In experiments on Hf5 Si3 (P63/mcm), the formation enthalpy is -559 kJ/mol (298 K).
Task: estimate the r²SCAN result for tetragonal Hf5 Si3 [I4/mcm].
Answer: formation energy per atom -0.74 eV atom⁻¹